HSE predicts that the P_Ge–V_Ge pair in alpha-quartz germanium(IV) oxide (remark: the host may rearrange around P_Ge–v_Ge(+1); P_Ge–v_Ge can rearrange into a lower defect) has a magnetic moment (q = +1) of 2 μ_B. r²SCAN gives a (02-21)-oriented surface of gamma2-Al8Cr5 (outermost layer Al, subsurface 2 Cr) an electron work function of 4.46 eV. HSE gives the (100) surface of Mg2AsN3 [Cmc21] (ending in Mg over N, from the bulk band edges) an IP of 5.12 eV. r²SCAN predicts that a dilute Te impurity in V2B3 [Cmcm, no. 63] (remark: it replaces V) has an enthalpy of dissolution per solute atom at saturation of 7.22 eV and a volume change ΔV of 10.4 Å³ per solute atom. r2SCAN+rVV10 with HSE06 band edges predicts that interstitial Te in Zn3BeTe4 [I-42m] (in the growth that favours it most) (remark: further charges may be stable) has a charge-state +2 formation energy (E_F at the VB maximum) of 2.75 eV, a charge-state +1 formation energy (E_F at the VB maximum) of 2.49 eV, a charge-state 0 formation energy (E_F at the VB maximum) of 2.85 eV, a charge-state -1 formation energy (E_F at the VB maximum) of 5.19 eV and a charge-state -2 formation energy (E_F at the VB maximum) of 7.46 eV. HSE predicts that the Ca_Zr–Nb_Zr pair in monoclinic zirconium(IV) oxide (remark: the host may rearrange around Ca_Zr–Nb_Zr(+1)) has a metastable E(0/+) - E_VBM of 1.43 eV and a metastable E_CBM - E(0/+) of 3.78 eV. r²SCAN predicts that the C_O–W_In pair in bixbyite diindium trioxide [Ia-3, no. 206] (remark: the host may rearrange around C_O–W_In(+8); C_O–W_In(+8) may not be converged; C_O–W_In(+7) has rearranged away from the named sites; the host may rearrange around C_O–W_In(+7); C_O–W_In(+7) may not be converged; a level of C_O–W_In may be missing) has an E(7+/8+) - E_VBM of -0.93 eV. r²SCAN predicts that the (100) surface of SrCu2O2 [I41/amd] (ending in half a plane of Cu over SrCuO2) has an E_surf of 0.75 J m⁻².